Crystal & Space group & Functional & Remark & Formation energy [eV/atom] \\
\hline
CaGe$_2$ & P4$_2$/mnm, #136 & WC & doubtful: it includes the strain energy of another functional's geometry & 0.1 \\
CaS2C2O6F6 & R-3 & DFT (LDA) & doubtful: it includes the strain energy of another functional's geometry & -2.0 \\
AuLi2 & Immm & PET-OMAD-S (machine-learned potential) & - & -0.4 \\
Sn$_3$MgO$_4$ & I4mm, #107 & RPA@r2SCAN & - & -1.7 \\